r2SCAN predicts that F bound to the Mo vacancy in orthorhombic MoN in Pnma (F with 2 Mo and 3 N neighbors, host N shifted to off-lattice positions) has a F vibrational energy ħω (lowest of three modes, frozen host lattice) of 48 meV, a F LVM energy (middle of 3 modes, fixed host) of 50 meV and a vibrational quantum hν of F in a rigid host (stiffest of three modes) of 50 meV.

r2SCAN gives the bound vacancy–fluorine pair in hexagonal Os in P6$_3$/mmc (F adjacent to 3 Os) a F vibrational energy ħω (lowest of three modes, frozen host lattice) of 36 meV, a F LVM energy (middle of 3 modes, fixed host) of 36 meV and a vibrational quantum hν of F in a rigid host (stiffest of three modes) of 44 meV.